HfO2: polar orthorhombic HfO2 with 1 H added, in charge state +1, structure 1d3010 was studied in PBEsol, where its relative energy (starting structure = 0) equals -0.55 eV.
orthorhombic perovskite AlO3Sc was studied in PBE0, where its calculated minimum direct energy gap equals 7.55 eV and its calculated density equals 4.31 g/cm3. Experiment gives it a density of 4.28 g/cm³ (perovskite).